Ba3Rh7P2 (R-3m) | r2SCAN | mean Bader charge (Ba): 1.16 e | mean Bader charge (Rh): -0.50 e | mean Bader charge (P): 0.01 e
Sc3Pt3CuGe2 (P-62m) | r2SCAN | mean Bader charge (Sc): 1.64 e | mean Bader charge (Pt): -1.16 e | mean Bader charge (Cu): -0.04 e | mean Bader charge (Ge): -0.70 e
Ag3F2 (I4/mmm) | r2SCAN | mean Bader charge (Ag): 0.50 e | mean Bader charge (F): -0.75 e
In3Ga2Sn3 (Immm) | r2SCAN | mean Bader charge (In): 0.14 e | mean Bader charge (Ga): -0.09 e | mean Bader charge (Sn): -0.07 e
CaMg7Al5 (Imm2) | r2SCAN | mean Bader charge (Ca): 1.31 e | mean Bader charge (Mg): 1.24 e | mean Bader charge (Al): -1.87 e
BaAtF (P4/nmm) | r2SCAN+rVV10 | mean Bader charge (Ba): 1.59 e | mean Bader charge (At): -0.72 e | mean Bader charge (F): -0.87 e
Sr3PoSe2 (P-3m1) | r2SCAN+rVV10 | mean Bader charge (Sr): 1.49 e | mean Bader charge (Po): -1.42 e | mean Bader charge (Se): -1.52 e
Ba5Sr2Zn (Pbam) | r2SCAN | mean Bader charge (Ba): 0.26 e | mean Bader charge (Sr): 0.38 e | mean Bader charge (Zn): -1.91 e
Cr2Ni5Ru (Immm) | r2SCAN | mean Bader charge (Cr): 0.70 e | mean Bader charge (Ni): -0.22 e | mean Bader charge (Ru): -0.28 e
V3O7 (Pmmn) | r2SCAN+U+rVV10 | mean Bader charge (V): 2.26 e | mean Bader charge (O): -0.97 e
Fr2RbBiCl6 (P21/c) | r2SCAN+rVV10 | mean Bader charge (Fr): 0.89 e | mean Bader charge (Rb): 0.86 e | mean Bader charge (Bi): 1.77 e | mean Bader charge (Cl): -0.73 e
Mg6Cu2Al (Immm) | r2SCAN | mean Bader charge (Mg): 1.39 e | mean Bader charge (Cu): -2.86 e | mean Bader charge (Al): -2.59 e